Compound & Symmetry & System & Functional & Remark & Result \\
\hline
InAlPAs & Pmm2 & neutral Al vacancy (next to 4 As), 32-atom cell & PBEsol & doubtful & net spin magnetization integrated over the cell 0.924 μB \\
CaCoSb$_2$ & P4/nmm & (100) surface, 8.5 Å thick film & vdW-DF & - & computed E$_g$ 0.00 eV \\
Ta$_4$CN & C2/m & (010) surface, 6.2 Å thick film & r2SCAN+D3(BJ) & - & vacuum work function 3.66 eV \\
VPd3 & P63/mmc & (0001) surface, 6.6 Å film & MVS & - & net magnetization 0.48 μ_B/atom \\
KNa2SbCl6 & R3 & Cd substituting for Na (site 1 of 2), 1 in 8 & MACE-MPA-0 (machine-learned potential) & - & substitutional energy 1.98 eV \\
Fe$_3$Ge & Pm-3m & Bi$_{\mathrm{Ge}}$ defect, 1 out of 8 & MACE-MPA-0 (machine-learned potential) & - & substitutional energy 2.35 eV \\
PdAuAl4 & - & (101) film, about 14 Å thick ({111} on the underlying cubic axes), with Ga for the outermost Al & optB86b-vdW & - & vacuum work function 4.59 eV \\
Ca3RhCu & Pmmn & - & SOGGA & doubtful: it includes the strain energy of another functional's geometry & ΔE$_f$ -0.12 eV/atom \\
PtPd$_3$Ga$_4$ & R3 & neutral Pd$_{\mathrm{Pt}}$ defect, 32-atom supercell, referenced to the pure elements & PET-OMat-S (machine-learned potential) & - & E$_f$ 0.03 eV \\
KAuCdS$_2$ & P2/c & (010) surface, 10.7 Å thick film & HSE06 & - & ionization potential 5.53 eV \\
GdVO4 & I41/a & Cl substituting for O, 1 in 16 & HSE06 & doubtful & computed largest energy gap near the Fermi level 2.707 eV \\
1T-PtSe$_2$ & P-3m1 & In$_{\mathrm{Pt}}$ defect, 1 out of 9 & r2SCAN+D3(BJ) & - & substitutional energy 0.18 eV \\
Ti5In & Cmmm & - & PET-MAD-S 1.6 (machine-learned potential) & - & ΔE$_f$ -0.13 eV/atom \\
Nb$_2$AuC & R-3m & neutral V$_{\mathrm{Au}}$ defect, 28 atoms/cell & r2SCAN & - & density of states within about 0.4 eV of the Fermi energy 0.512 states/eV per atom \\
V$_5$Se$_4$ & I4/m & Co$_{\mathrm{V}}$ defect (12-fold site), 1 out of 15 & PBEsol & - & a 9.107 Å; lattice parameter c 3.314 Å; average distance from the dopant site to its 12 nearest neighbors 2.619 Å; volume change per atom -0.382 % \\
HfZr$_4$CN$_4$ & Imm2 & (010) surface, 6.8 Å thick film & PET-OMAD-S (machine-learned potential) & - & E$_{surf}$ 1.52 J/m^2 \\
Sr$_3$CaO$_4$ & Pm-3m & S$_{\mathrm{O}}$ defect (next to 6 Sr), 1 out of 16 & PBEsol & - & computed largest energy gap near the Fermi level 3.003 eV; computed energy gap between occupied and unoccupied states 3.003 eV \\
LiSr$_2$RuO$_6$ & Fm-3m & neutral Ru$_{\mathrm{Li}}$ defect, 40-atom supercell, referenced to the pure elements & OFR2 & doubtful: it includes the strain energy of another functional's geometry & E$_f$ 0.31 eV \\
BaNiRuGe$_2$ & I-4m2 & (100) surface, 6.1 Å thick film & HSE03 & doubtful: it includes the strain energy of another functional's geometry & E$_{surf}$ 1.21 J/m^2 \\
Ta$_3$NbW$_4$ & Pmmm & neutral V$_{\mathrm{Ta}}$ defect (site 2 of 2), 32-atom supercell, referenced to the pure elements & rSCAN & doubtful: it includes the strain energy of another functional's geometry & E$_f$ 5.19 eV \\
YPd$_3$AuB & P-31m & neutral Pd$_{\mathrm{Y}}$ defect (18-fold site), 36 atoms/cell & r2SCAN+SOC & - & density of states within about 0.4 eV of the Fermi energy 0.333 states/eV per atom \\
Pb6S5 & C2/m & (110) surface, 5.9 Å film & LDA & - & computed E$_g$ 0.00 eV \\
YMn2Ga4 & I4/mmm & - & HSEsol & - & density of states within about 0.2 eV of the Fermi energy 0.386 states/eV per atom; near-E$_F$ spin polarization -5.62 %; maximum atom-resolved spin moment 3.947 μB \\
Ba$_8$ZnGa$_2$ & C2/m & (110) surface, 16.4 Å thick film & PBEsol & - & average nearest-neighbour interatomic distance 3.314 Å; film thickness measured between the outermost atomic centers 16.08 Å; shortest interatomic contact 3.186 Å \\